Simulation summary

We ran PBE on In2Sc5N7 (space group I4/mmm) (uniaxially strained by -0.75% along [001]) and found that its cell length a is 3.235 Å, its unit-cell edge length c is 31.99 Å, its ρ is 5.481 g/cc, its mean nearest-neighbour distance is 2.248 Å, its minimum first-shell coordination distance d_min of In is 2.287 Å and its distance from In to its farthest first-shell neighbor is 2.353 Å.